Computed values

Q: What does r²SCAN+SOC give for alpha-RhBi2 (remark: doubtful: it includes the strain energy of another functional's geometry)?
A: The E_form is -0.16 eV atom⁻¹.

Q: What does GAM give for MgBi2Te4 [R-3m] (remark: doubtful: it includes the strain energy of another functional's geometry)?
A: The E_form is -0.15 eV atom⁻¹.